Relaxed structures from a DFT study of these cases:
- the reaction Zr(hfac)* + F* + Hhfac(g) → Zr(hfac)2* + HF(g) at a top Zr atom (originally bonded to 6 F; already out on the surface, 6.4 Å from its lattice site) on fluorinated monoclinic ZrO2(-111), with 18.0 F per nm²
- the reaction Zr(hfac)2* + 2 F* → Zr vacancy + ZrF2(hfac)2(g) at a top Zr atom (originally bonded to 6 F; already out on the surface, 6.4 Å from its lattice site) on fluorinated monoclinic ZrO2(-111), with 18.0 F per nm²
- the reaction Zr* + 4 F* → Zr vacancy + ZrF4(g) at a top Zr atom (originally bonded to 6 F; already out on the surface, 6.4 Å from its lattice site) on fluorinated monoclinic ZrO2(-111), with 18.0 F per nm²
- the reaction Zr* + 4 F* + 2 Hhfac(g) → Zr vacancy + ZrF2(hfac)2(g) + 2 HF(g) at a top Zr atom (originally bonded to 6 F; already out on the surface, 6.4 Å from its lattice site) on fluorinated monoclinic ZrO2(-111), with 18.0 F per nm²
- a top Zr atom (originally bonded to 6 F; already out on the surface, 6.4 Å from its lattice site) carrying 1 hfac (the surface has 1 F fewer) on fluorinated monoclinic ZrO2(-111), with 18.0 F per nm²
- a top Zr atom (originally bonded to 6 F; already out on the surface, 6.4 Å from its lattice site) carrying 2 hfac (the surface has 2 F fewer) on fluorinated monoclinic ZrO2(-111), with 18.0 F per nm²

They can include metastable forms and reference structures, such as a clean host or a free molecule. Learned potentials proposed many of the starting structures, and made any amorphous part.

A slab (C10F58H2O52Zr36), relaxed in r2SCAN+rVV10 with the first 48 atoms held:
158
Lattice="11.9703 0 0 -4.9808 11.1149 0 0 0 30" pbc="T T F"
F 9.416 1.998 6.005
F 3.769 5.708 6.004
F -1.879 9.416 6
F 6.556 1.361 6.582
F 0.907 5.067 6.582
F 7.224 8.771 6.582
F 2.499 2.951 6.812
F 8.819 6.657 6.812
F 3.168 10.36 6.813
F -0.054 2.424 6.918
F 6.268 6.127 6.92
F 0.618 9.832 6.919
F 1.662 0.015 7.116
F 7.983 3.722 7.116
F 2.332 7.427 7.116
F 10.669 0.321 7.457
F 5.018 4.027 7.457
F -0.633 7.733 7.457
Zr 9.733 2.516 7.792
Zr 4.082 6.221 7.793
Zr -1.568 9.925 7.79
O 4.276 0.652 7.855
O -1.375 4.358 7.854
O 4.945 8.062 7.856
Zr 6.382 0.217 8.083
Zr 0.73 3.923 8.081
Zr 7.05 7.628 8.082
Zr 3.832 2.529 8.253
Zr -1.818 6.235 8.253
Zr 4.502 9.94 8.254
F 8.421 0.907 8.529
F 2.77 4.612 8.528
F -2.88 8.319 8.529
Zr 0.496 0.382 8.725
Zr 6.815 4.087 8.724
Zr 1.165 7.793 8.724
F 1.828 2.098 8.913
F 8.149 5.802 8.914
F 2.499 9.507 8.915
O 5.924 2.207 8.965
O 0.273 5.912 8.964
O 6.593 9.617 8.966
O -0.662 2.122 9.224
O 5.658 5.827 9.225
O 0.008 9.533 9.225
O 8.57 3.279 9.473
O 2.92 6.984 9.473
O -2.73 10.69 9.473
O 3.825 2.969 10.219
O -1.799 6.639 10.204
O 4.532 10.406 10.188
O 6.639 0.247 10.508
O 1.01 3.914 10.545
O 7.343 7.648 10.51
O 0.226 0.297 10.828
O 6.549 4.012 10.834
O 0.893 7.706 10.84
Zr -0.056 5.714 11.146
Zr 6.217 9.416 11.108
Zr 5.51 2.055 11.151
O 4.92 7.87 11.228
O 4.238 0.459 11.309
Zr -0.26 2.353 11.299
Zr 6.031 6.065 11.319
Zr 0.38 9.78 11.337
O -1.376 4.15 11.369
Zr 2.954 7.228 11.534
Zr -2.688 10.979 11.528
O 9.74 1.742 11.622
Zr 8.621 3.568 11.55
O 4.087 5.436 11.581
O -1.583 9.144 11.574
Zr 8.413 0.179 11.716
Zr -2.858 7.556 11.745
Zr 2.798 3.858 11.882
O 2.438 9.352 12.016
O 1.764 1.887 12.12
O 8.084 5.618 12.066
O 7.3 1.977 12.312
O 1.701 5.67 12.323
O -3.984 9.374 12.344
O 4.499 2.911 12.748
O -1.15 6.638 12.682
O 5.143 10.303 12.662
F -0.248 2.552 13.404
O 6.022 6.398 13.397
O 0.455 10.096 13.427
O 3.457 7.641 13.575
O 8.785 3.725 13.685
O -2.298 11.015 13.665
O 8.123 0.083 13.916
O -3.237 7.42 13.901
O 2.364 3.69 14.057
F 0.906 7.521 14.099
Zr 2.216 9.257 14.121
Zr 7.736 5.455 14.179
O 0.198 0.061 14.265
Zr 1.467 1.691 14.321
F -0.02 5.056 14.359
Zr 7.749 2.16 14.515
F 6.276 8.807 14.489
Zr -3.525 9.443 14.49
O 6.479 3.834 14.559
Zr 5.256 10.827 14.582
F 5.703 1.34 14.701
Zr -1.181 6.902 14.658
Zr 4.522 3.406 14.846
F 9.823 1.633 14.996
O 4.009 5.353 15.018
Zr 4.87 7.147 14.98
Zr 1.854 5.568 15.062
O -1.493 8.865 15.056
Zr -0.674 10.749 15.158
F 3.366 1.663 15.287
F 3.982 9.343 15.383
F 9.419 5.628 15.526
F 6.668 6.207 15.799
F 1.181 9.771 15.797
F 2.765 7.264 15.945
F 0.718 2.224 15.991
F -2.871 10.778 16.005
F 0.157 6.593 16.193
F 7.685 2.019 16.415
F 7.887 8.59 16.371
F 5.948 10.462 16.57
F 4.782 3.231 16.736
F 1.906 4.613 16.675
F 5.336 7.942 16.881
F 4.49 0.024 17.021
Zr 6.719 9.135 18
F -0.62 8.61 18.332
F 6.8 4.592 18.522
F 2.28 9.369 18.46
F -0.287 2.575 18.668
O -3.308 9.054 18.81
O 7.001 11.059 18.83
O 6.716 7.258 18.998
C 2.343 0.181 19.149
C 1.04 0.652 19.057
F 1.812 2.893 19.107
O 4.954 9.246 19.145
C -2.425 9.929 19.072
H 3.166 0.855 19.322
C 5.732 6.529 19.319
C 0.749 2.13 19.359
C 4.127 8.317 19.407
C -1.054 9.316 19.379
C 6.098 5.054 19.549
C 4.42 6.963 19.495
C 2.696 8.826 19.606
F 5.013 4.296 19.714
H 3.644 6.256 19.741
F -0.148 10.236 19.698
F 1.854 7.845 19.946
F -1.182 8.477 20.42
F 2.667 9.759 20.561
F 0.459 2.239 20.673
F 6.85 4.961 20.658
